Computed values

According to r2SCAN, an O atom (bonded to 2 Ga and 1 Zn; 3.11 Å from the defect) at an O vacancy (charge 0; the missing O was bonded to 2 Ga and 1 Zn; nearest metals Ga at 1.4 Å, Zn at 1.7 Å, Ga at 1.8 Å, Zn at 3.3 Å and Ga at 3.5 Å) in amorphous Ga-Zn oxide (Ga:Zn = 2:1) (remark: not checked against measurements; a learned potential made the glass; with the core hole its sign may differ) has an initial-state O 1s binding-energy shift (relative to its element's mean in the defect-free film) of -0.07 eV and an initial-state O 1s binding-energy shift (relative to the same atom without the defect) of -0.17 eV.

According to r2SCAN+rVV10, the reaction Zr* + F* + SiH4(g) → ZrH* + SiH3F(g) at a top Zr atom (originally bonded to 6 F; already out on the surface, 6.4 Å from its lattice site) on fluorinated monoclinic ZrO2(-111), with 18.0 F per nm² (in a rebuilt form of the surface, 1.33 nm² cell) (remark: not checked against measurements; includes a rearrangement of the surface; the surface has many rebuilt forms, and lower ones may exist; the surface is metastable, as it has a lower form) has a reaction energy of the ligand's uptake of 0.89 eV.